Simulation summary

r2SCAN meta-GGA gives gadolinium-doped ZrO2 in the polar Pca2_1 phase, Gd on 12.5% of cation sites with compensating V_O on 3.12% of O sites ((111) film, biaxial strain ε = +2%, one quasi-random cation arrangement in a Zr28Gd4O62 cell) (remark: not checked against measurements; the polar phase is strongly distorted; a more distorted form of the stress-free polar phase is lower) an orientationally averaged ε_∞ of 4.84.